Formula	Space group	Case	Functional	Remark	Vacuum work function [eV]
VTaNbC3	I4mm	(110) surface, 8.7 Å film	DFT (LDA)	-	4.16
CaAu3Zn3	P6_3/m	(11-20)-oriented surface, 8.3 Å film	DFT-PBEsol	-	4.15
Co8In	I4/mmm	(001)-oriented surface, 7.1 Å film	DFT-r2SCAN	-	4.32
Sc2TiB6	P6/mmm	(10-10) surface, 4.6 Å film	DFT-HSE06	-	4.07
BaIrIn2	R3m	(11-20)-oriented surface, 9.3 Å film	DFT-r2SCAN	-	3.24
Nb2CSe2	P-3m1	sheet, 1 layer	HSEsol	doubtful	5.26
V3Mo3Al	P-1	(001)-oriented surface, 11.4 Å film	DFT-r2SCAN	-	4.41
NiAgCu2Al6	P3m1	(11-20)-oriented surface, 4.1 Å film	DFT (LDA)	-	4.45
HfZr3Sb2P2	P3m1	(11-20)-oriented surface, 5.7 Å film	DFT-r2SCAN	-	4.14
Ni5Zn2As	I4/mmm	(100) surface, 9.0 Å film	DFT (LDA)	-	4.84
Au3Cu	R-3m	(11-20) surface, 8.5 Å film	DFT-HSE06	-	4.78
Sc3Zn4Al2	C2/m	(010) surface, 6.5 Å film	DFT-PBEsol	-	4.15
ZrTiGeSi3	C2	(100)-oriented surface, 8.7 Å film	DFT-r2SCAN	-	4.06
In2ZrTe3	C2/m	(010) surface, 19.2 Å film	DFT-r2SCAN	doubtful	4.29
TiPt2Cu	P4/mmm	(110)-oriented surface, 11.4 Å film	optB88-vdW	-	4.99
Be4B	P4/nmm	(100)-oriented surface, 10.0 Å film	rev-vdW-DF2	-	4.95
BaCaSb	P4/nmm	(100)-oriented surface, 4.9 Å film	DFT-PBEsol	-	2.31
Mn5ZnGa4	P4/mmm	(101)-oriented surface, 7.9 Å film	DFT-r2SCAN	-	4.20
Hf3RhCo2	Cmmm	(100) surface, 9.0 Å film	DFT-r2SCAN	-	3.97
YbPt3	Pm-3m	(111)-oriented surface, 9.3 Å film	r²SCAN+rVV10	-	4.33
BaRuZnP	-	(100) film, about 8 Å thick (on the ordered crystal's own axes), with Ni for the outermost Ru	DFT-r2SCAN	-	2.38
Ti2TaBi	P4/mmm	(110)-oriented surface, 7.4 Å film	DFT-HSE06	-	4.26
BiO2	C2/c	(001)-oriented surface, 14.6 Å film	r²SCAN+D3(BJ)	-	6.63
WCr	P4/nmm	(001)-oriented surface, 18.0 Å film	DFT-PBEsol	-	4.39